Simulation summary

[r2SCAN] ThHoAsSe (R3m, #160): G-modulus = 42 GPa, Young's modulus E = 109 GPa